Compound	Case	Theory	Remark	Result
F-covered Mo(110) (8.0 F atoms per nm² on the terrace)	etch step *MoF4 + *F → MoF5(g) (the Mo is an adatom, and takes F from the terrace), in-plane supercell area: 1.12 nm2	r2SCAN+rVV10	-	Bader charge of the reacting F at the TS -0.71 e
Rh(111) with 9.1 F per nm² on its terrace	etch step *RhF2 + *F → RhF3(g) (the Rh is an adatom, and takes F from the terrace), 0.99 nm² cell	r2SCAN+rVV10	r2SCAN+rVV10's magnetism here may be an artefact	Bader charge of the reacting F at the TS -0.59 e
α-AlF3(01-12) at its sixfold site	ligand transfer F* + SiCl4 → Cl* + SiFCl3, which hands Cl to a top Al atom (originally bonded to 6 F; already with 2 Cl in place of as many F), 1.92 nm² cell	r2SCAN+rVV10	the saddle covers only part of the step	Bader charge of the reacting F at the TS -0.90 e; Bader charge of the reacting Si at the TS 3.03 e; Bader charge of the reacting Cl at the TS -0.74 e
F-covered Au(111) (7.7 F atoms per nm² on the terrace)	etch step *AuF + *F → AuF2(g) (the Au is an adatom, and takes F from the terrace), in-plane supercell area: 1.16 nm2	r2SCAN+rVV10	-	Bader charge of the reacting F at the TS -0.58 e
fluorinated alpha-Al2O3(0001), 10.2 F/nm²	ligand transfer F* + Al(CH3)3 → CH3* + AlF(CH3)2, which hands CH3 to a top Al atom (originally bonded to 2 O and 2 F), in-plane supercell area: 1.37 nm2	r2SCAN+rVV10	the saddle may be that of another motion; the starting site has a lower form	Bader charge of the reacting F at the TS -0.93 e; Bader charge of the reacting C at the TS -0.75 e
Pt(111) with 8.4 F per nm² on its terrace	etch step *PtF4 + *F → PtF5(g) (the Pt is an adatom, and takes F from the terrace), 1.07 nm² cell	r2SCAN+rVV10	its electronic state is in doubt	Bader charge of the reacting F at the TS -0.53 e
bare Ir(111)	reaction F* + H* → HF (ligand's removal by adsorbed hydrogen; following HF → F* + H*), 1.02 nm² cell	r2SCAN+rVV10	-	net Bader charge of the reacting F atom at the saddle point -0.62 e; net Bader charge of the reacting H atom at the saddle point 0.32 e
(111) CaF2	ligand transfer F* + HBr → Br* + HF, which hands Br to a top Ca atom (originally bonded to 7 F), in-plane supercell area: 1.52 nm2	r2SCAN+rVV10	the saddle covers only a later part of the step	Bader charge of the reacting F at the TS -0.79 e; Bader charge of the reacting H at the TS 0.63 e; Bader charge of the reacting Br at the TS -0.70 e
F-covered Ta(110) (3.3 F atoms per nm² on the terrace)	etch step *TaOF2 + *F → TaOF3(g) (the Ta is an adatom, and takes F from the terrace), in-plane supercell area: 1.23 nm2	r2SCAN+rVV10	-	Bader charge of the reacting F at the TS -0.79 e
(0001) LaF3	ligand transfer F* + Hhfac → hfac* + HF, which hands hfac to a top La atom (originally bonded to 9 F), in-plane supercell area: 1.33 nm2	r2SCAN+rVV10	the saddle may be that of another motion	Bader charge of the reacting F at the TS -0.75 e; Bader charge of the reacting H at the TS 0.75 e
F-covered Nb(110) (0.8 F atoms per nm² on the terrace)	etch step *NbF3 + *F → NbF4(g) (the Nb is an adatom, and takes F from the terrace), in-plane supercell area: 1.23 nm2	r2SCAN+rVV10	-	Bader charge of the reacting F at the TS -0.80 e
pristine Cu(111) surface	reaction F* + H* → HF (ligand's removal by adsorbed hydrogen; following HF → F* + H*), 0.88 nm² simulation cell	r2SCAN+rVV10	-	net Bader charge of the reacting F atom at the saddle point -0.67 e; net Bader charge of the reacting H atom at the saddle point 0.14 e
fluorinated monoclinic HfO2(-111), with 18.3 F per nm²	ligand transfer F* + BCl3 → Cl* + BFCl2, which hands Cl to a top Hf atom (originally bonded to 5 F and 3 O; already with 2 Cl in place of as many F; already 2.8 Å from its original site), 1.31 nm² cell	r2SCAN+rVV10	other bonds change too; the starting surface has a lower form; the surface is metastable, as it has a lower form	Bader charge of the reacting F at the TS -0.87 e; Bader charge of the reacting B at the TS 2.20 e; Bader charge of the reacting Cl at the TS -0.60 e
Re(0001) with 3.8 F per nm² on its terrace	etch step *ReO3 + *F → ReO3F(g) (the Re is an adatom, and takes F from the terrace), 1.05 nm² cell	r2SCAN+rVV10	the saddle covers only part of the step	Bader charge of the reacting F at the TS -0.68 e
Ru(0001) with 8.9 F per nm² on its terrace	etch step *RuO + *F → RuOF(g) (the Ru is an adatom, and takes F from the terrace), 1.01 nm² cell	r2SCAN+rVV10	a structure isn't fully relaxed	Bader charge of the reacting F at the TS -0.64 e
W(110) with 3.5 F per nm² on its terrace	etch step *WO + *F → WOF(g) (the W is an adatom, and takes F from the terrace), 1.13 nm² cell	r2SCAN+rVV10	the saddle may be that of another motion	Bader charge of the reacting F at the TS -0.74 e